Calculated properties

Calculations on the etch step (*Si)2(*SiH)Si(OH) + H2O(g) + H2O(g) → (*Si)2Si(OH)2 + *SiH2 + H2O(g) (H2O breaking the Si-Si dimer bond, with a second H2O as the proton's relay) on one-OH-one-H-per-dimer Si(100)-(2×1) with all OH on the same side of the row (periodic surface cell, 1.18 nm² in area) with transition-state theory on ωB97M-V//r²SCAN+rVV10 with a CCSD(T) cluster correction (remark: r2SCAN+rVV10 missed its lab check on barriers; a higher saddle may lie on the way) yield a log10 of the rate coefficient in s⁻¹ for crossing the activation barrier from the adsorbed state, 25 °C of -17.5, a log10 of the rate coefficient in s⁻¹ for crossing the activation barrier from the adsorbed state, 250 °C of -4.9 and a log10 of the rate coefficient in s⁻¹ for crossing the activation barrier from the adsorbed state, 600 °C of 1.7.
With transition-state theory on HSE06-D3(BJ)//r²SCAN+rVV10, we obtain for the reaction H* + H* → H2(g) (recombinative desorption) with one atom from each of two neighbouring top atoms that aren't dimerised (GeH-H and GeH-H) on H-covered Si(001)-2×1, with its top three layers of Ge (slab model with a 2.36 nm² lateral cell) (remark: r2SCAN+rVV10 missed its lab check on barriers; a lower path may exist) a log k (base 10, s⁻¹), 400 °C of -0.6, a log k (base 10, s⁻¹), 600 °C of 3.1, a log k (base 10, s⁻¹), 800 °C of 5.5 and a log k (base 10, s⁻¹), 1000 °C of 7.1.
Calculations on the reaction O-H* + O-SiPh(OMe)2* → (O)2SiPh(OMe)* + MeOH (later ligand exchange; following O-H* + SiPh(OMe)3 → O-SiPh(OMe)2* + MeOH; the grafted Si is bonded to one O of the surface) on OH-covered a-SiO2 with 4.1 OH nm⁻² (slab model with a 1.45 nm² lateral cell) with transition-state theory on ωB97M-V//r²SCAN+rVV10 (remark: r2SCAN+rVV10 missed its lab check on barriers; a lower path may exist; may be largely strain; one patch of a glass that a learned potential made) yield a log k (base 10, s⁻¹), 100 °C of -12.1, a log k (base 10, s⁻¹), 200 °C of -7.0, a log k (base 10, s⁻¹), 300 °C of -3.7 and a log k (base 10, s⁻¹), 400 °C of -1.3.